Calculated properties

Ag at the Σ11 (113)[1-10] symmetric tilt grain boundary in fcc Ir, 1.17 solute atoms per nm²
functional: RPBE
remark: the same calculation in r2SCAN missed its lab check
segregation energy from its most stable site in bulk Ir (negative if bound) (most stable site): -0.43 eV